compound; symmetry; system; theory; valence band maximum below the vacuum level [eV]
SrCa3Sn4O12; Pm; (010) surface; r²SCAN; 4.76